[r2SCAN+U] Ba4Y2Fe2O11(010) surface (Pmc2_1, orthorhombic), outermost layer O, subsurface 2 O: tensile surface stress averaged over directions = 0.6 N/m
[r²SCAN] AlB2-type BaGa2(10-10) surface (P6/mmm, hexagonal), outermost layer a half layer of Ba, subsurface Ga: tensile surface stress averaged over directions = -0.2 N/m
[r²SCAN] Ti9O2N4(11-23) surface (P-3c1, trigonal), outermost layer a half layer of O2N4, subsurface 9 Ti: tensile surface stress averaged over directions = 1.2 N/m
[r2SCAN+rVV10] Nd2BiN(100) surface (P4/nmm, tetragonal), outermost layer Nd2BiN, subsurface Nd2BiN: tensile surface stress averaged over directions = 1.5 N/m
[r²SCAN] C40 CrSi2 (P6222), (0001) surface, ending in CrSi2 over CrSi2: tensile surface stress averaged over directions = 2.5 N/m
[r2SCAN+rVV10] BaTeS3(011) surface (Pnma, orthorhombic), outermost layer a half layer of Te, subsurface S: tensile surface stress averaged over directions = 0.6 N/m
[r2SCAN+rVV10] InSb(100) surface, outermost layer a half layer of In, subsurface Sb: tensile surface stress averaged over directions = 0.4 N/m
[r²SCAN] ThAu2In (Fm-3m), (110) surface, ending in ThAu2In over ThAu2In: tensile surface stress averaged over directions = 2.6 N/m
[r²SCAN] BaMn2Sn2(101) surface (I4/mmm, tetragonal), outermost layer Sn, subsurface Mn: tensile surface stress averaged over directions = 0.2 N/m
[r²SCAN] Ta3W(010) surface (Cmcm, orthorhombic), outermost layer Ta3W, subsurface Ta3W: tensile surface stress averaged over directions = 3.7 N/m
[r²SCAN] Hf2CuSb3(110) surface (P-4m2, tetragonal), outermost layer a half layer of Hf2Sb2, subsurface CuSb: tensile surface stress averaged over directions = -0.6 N/m
[r²SCAN] YScAu6 (Pmm2), (010) surface, ending in half a plane of ScAu over 2 Au: tensile surface stress averaged over directions = 1.3 N/m